Formula, Space group, Method, Remark, K/μ, Speed of sound (longitudinal) [km/s], Transverse speed of sound [km/s], Debye-averaged speed of sound [km/s], TD [K], Glass limit of κ_lat [W/(m·K)]
triclinic InPSe₃S, #1, r2SCAN+rVV10, -, 1.85, 3.14, 1.76, 1.96, 195, 0.41
NaSi, C2/c, DFT-r2SCAN, -, 1.83, 4.44, 2.50, 2.78, 288, 0.64
cubic PmPo, #225, r2SCAN+rVV10, "metallic, and in good metals electrons carry most of the heat", 3.27, 3.06, 1.43, 1.61, 149, 0.32
NbCoRhPt, Pmmm, DFT-r2SCAN, "metallic, and in good metals electrons carry most of the heat", 1.87, 5.65, 3.15, 3.51, 432, 1.1